Calculations on CuIrMo<sub>2</sub> in Fmmm, orthorhombic with DFT-LDA yield a D(E) averaged from about 0.4 eV below to about 0.4 eV above E<sub>F</sub> of 0.980 states/eV per atom. With rVV10, we obtain for SnMo<sub>3</sub>S<sub>7</sub>Te in P3m1, trigonal a D(E) averaged from about 0.4 eV below to about 0.4 eV above E<sub>F</sub> of 0.116 states/eV per atom, a Voigt–Reuss–Hill shear modulus of 24.31 GPa, an E<sub>VRH</sub> of 63.05 GPa, an elastic constant C<sub>11</sub> of 169.8 GPa, an elastic constant C<sub>12</sub> of 51.42 GPa and an elastic constant C<sub>13</sub> of 12.66 GPa. With vdW-DF3-opt2, we obtain for SnPt<sub>10</sub>Ge in P-1, triclinic a D(E) averaged from about 0.4 eV below to about 0.4 eV above E<sub>F</sub> of 0.830 states/eV per atom and a mixing energy relative to Pt<sub>5</sub>Ge and Pt<sub>5</sub>Sn in the C2/m structure of 15.74 meV atom⁻¹. With r2SCAN+SOC, we obtain for AlIn<sub>5</sub>N<sub>3</sub>P<sub>3</sub> in P3m1, trigonal a D(E) averaged from about 0.4 eV below to about 0.4 eV above E<sub>F</sub> of 0.053 states/eV per atom. With DFT (PBEsol), we obtain for Ni<sub>4</sub>Sr<sub>3</sub>BaSi<sub>4</sub> in I4mm, tetragonal (at 1 GPa) a D(E) averaged from about 0.4 eV below to about 0.4 eV above E<sub>F</sub> of 0.688 states/eV per atom. With DFT-LDA, we obtain for nickel diphosphide in P2<sub>1</sub>/c, monoclinic a D(E) averaged from about 0.4 eV below to about 0.4 eV above E<sub>F</sub> of 0.208 states/eV per atom. With optPBE-vdW, we obtain for Cu2HgSnTe2Se2 in Fmm2 a D(E) averaged from about 0.4 eV below to about 0.4 eV above E<sub>F</sub> of 0.236 states/eV per atom and a mixing energy relative to Cu<sub>2</sub>HgSnTe<sub>4</sub> and Cu<sub>2</sub>HgSnSe<sub>4</sub> in the I-42m structure of 12.88 meV atom⁻¹. Calculations on Ag<sub>2</sub>BrICl<sub>2</sub> in P1, triclinic with HISS yield a D(E) averaged from about 0.4 eV below to about 0.4 eV above E<sub>F</sub> of 0.337 states/eV per atom.